r2SCAN+D3(BJ) gives Zr2VTe6 [C2/m, no. 12] a cell length a of 14.87 angstrom, a unit-cell parameter b of 3.930 angstrom, a unit-cell edge length c of 9.439 angstrom, a calculated density of 6.327 g/cm³, an average nearest-neighbor distance of 2.814 angstrom and a β (conventional cell) of 108.1 degrees.
DFT-PBEsol predicts that a (101) thin film of FePt4Pd (thickness ≈ 11 Å) has a cell length a of 2.723 angstrom, a unit-cell parameter b of 11.96 angstrom, an average nearest-neighbor distance of 2.617 angstrom and a thickness between the outermost atoms of 9.477 angstrom.
DFT-r2SCAN predicts that an In-for-Hg substitution (site 1 of 3) in CdHg6SeTe6 [Imm2, no. 44] (1-in-12 replacement) has a cell length a of 4.592 angstrom, a unit-cell parameter b of 32.63 angstrom, a unit-cell edge length c of 6.525 angstrom, a mean distance between the dopant and its 4 nearest neighbours of 2.841 angstrom and a ΔV/V (per-atom volumes) of 1.127 %.
DFT-r2SCAN gives an I-for-S substitution in Hg2STe [I-42d, no. 122] (1-in-8 replacement) a cell length a of 6.321 angstrom, a unit-cell edge length c of 12.65 angstrom, a mean distance between the dopant and its 4 nearest neighbours of 3.133 angstrom and a ΔV/V (per-atom volumes) of 3.782 %.
DFT-r2SCAN predicts that Bi substituting for Si in LuPd2Si [Pnma] (1 in 8) has a cell length a of 7.225 angstrom, a unit-cell parameter b of 7.006 angstrom, a unit-cell edge length c of 5.512 angstrom, a mean distance between the dopant and its 6 nearest neighbours of 2.719 angstrom and a ΔV/V (per-atom volumes) of 3.325 %.
DFT-r2SCAN gives Pt2Ni2Cu2Al9 [P-3m1, no. 164] a cell length a of 4.138 angstrom and a unit-cell edge length c of 14.96 angstrom.
DFT-r2SCAN gives a Cl-for-Te substitution (site 2 of 2) in Cd4STe3 [Pmm2, no. 25] (1-in-12 replacement) a cell length a of 4.542 angstrom, a unit-cell parameter b of 8.984 angstrom, a unit-cell edge length c of 6.374 angstrom, a mean distance between the dopant and its 4 nearest neighbours of 2.869 angstrom and a ΔV/V (per-atom volumes) of 0.038 %.
DFT-r2SCAN gives a F-for-O substitution (site 3 of 4) in Cu2SO5 [C2/m, no. 12] (1-in-20 replacement) a cell length a of 9.403 angstrom, a unit-cell parameter b of 6.305 angstrom, a unit-cell edge length c of 7.762 angstrom, an average distance from the dopant atom to the nearest neighboring atom of 1.590 angstrom and a ΔV/V (per-atom volumes) of 2.560 %.